Calculated properties

| Crystal | Symmetry | System | Theory | Remark | Substitution energy E_sub [eV] |
|---|---|---|---|---|---|
| Ge2Na2O7Zr | P-1 | F on the O site (site 4 of 7), 1/14 substitution | r2SCAN+rVV10 | doubtful: it includes the strain energy of another functional's geometry | 0.78 |
| Al5Rh2 | P63/mmc | Co on the Rh site (9-fold site), 1/8 substitution | HSE06 | - | 1.76 |
| Ir3RuSc4 | I4/mmm | Nb on the Sc site, 1/16 substitution | PET-MAD-S 1.6 (machine-learned potential) | - | 0.63 |
| LaScSe4Tl2 | P2/m | Sn on the Sc site, 1/4 substitution | HSE06 | - | 4.18 |
| Co2AuSe4 | I41/amd | Te substituting for Se, 1 in 16 | optB88-vdW | doubtful: it includes the strain energy of another functional's geometry | 0.32 |
| ordered Si0.5Ge0.25Sn0.25 | Pmm2 | Bi on the Sn site (next to 2 Ge and 2 Sn), 1/8 substitution | HSE06 | - | 0.97 |
| SiTa2 | I4/mcm | Pd on the Si site, 1/8 substitution | HSE06 | - | 1.25 |
| Ge2SiSn3 | Pmm2 | P on the Si site (site 1 of 2), 1/4 substitution | HSE06 | - | 0.25 |
| C6Cr3NbTa2 | P3m1 | Si on the C site (site 5 of 6), 1/24 substitution | PBEsol | - | 0.51 |
| cinnabar-type HgSe | - | Bi on the Se site, 1/12 substitution | MACE-MPA-0+D3(BJ) (machine-learned potential) | - | 0.81 |
| B4MoV2 | Immm | C on the B site (9-fold site), 1/20 substitution | PET-MAD-S 1.6 (machine-learned potential) | - | 1.55 |
| A15 Nb3Al | Pm-3n | Rh substituting for Al, 1 in 8 | r2SCAN | - | -0.65 |
| AlAs3Ga5N3 | P3m1 | Zn on the Ga site (site 5 of 5), 1/15 substitution | MACE-MPA-0 (machine-learned potential) | - | 0.21 |
| C5Si4Ti | Imm2 | Ge on the C site (next to 4 Si), 1/25 substitution | r2SCAN | - | 3.40 |
| AgBaGe2Mg | I-4m2 | In on the Ge site, 1/18 substitution | GAM | doubtful: it includes the strain energy of another functional's geometry | 0.27 |
| CCrNNb | P4/mmm | P on the N site, 1/8 substitution | PET-OMat-S (machine-learned potential) | - | 1.71 |
| CeMgNi4 | F-43m | Cu on the Ni site, 1/32 substitution | r2SCAN | - | 0.34 |
| B20 AlPt | - | Ta on the Pt site, 1/32 substitution | rev-vdW-DF2 | doubtful: it includes the strain energy of another functional's geometry | 3.23 |
| ordered InAs0.4Sb0.6 | Cm | Si on the Sb site (site 2 of 3), 1/9 substitution | r2SCAN+rVV10 | doubtful | 1.12 |
| anatase TiO2 | I41/amd | La substituting for Ti, 1 in 10 | vdW-DF2 | doubtful: it relaxed to a cell whose proportions differ from the given one's by over 8% | 2.10 |
| Si2Ta | P3112 | Ti on the Si site, 1/18 substitution | LDA | doubtful: it includes the strain energy of another functional's geometry | 1.05 |
| La7Rh3 | P63mc | Ir on the Rh site, 1/12 substitution | r2SCAN | - | -0.23 |
| GaMn3 | P21/m | Pb on the Ga site, 1/8 substitution | r2SCAN | doubtful: the cell isn't fully relaxed | 1.26 |
| Al6Cu6Ti | C2/m | Pb on the Al site (site 2 of 3), 1/12 substitution | r2SCAN+rVV10+SOC | doubtful: it includes the strain energy of another functional's geometry | 1.98 |